* HfSnO4 (R-3m, #166): TPSS hole mass (harmonic mean over directions) 1.090 m_e
* InGaAl2O6 (P-3m1, #164): SCAN hole mass (harmonic mean over directions) 1.500 m_e
* Al3As2Sb (Pm, #6): AM05 hole mass (harmonic mean over directions) 0.213 m_e
* WMoO6 (Amm2, #38), +3% uniaxial strain along [010]: PBE (remark: doubtful) hole mass (harmonic mean over directions) 1.728 m_e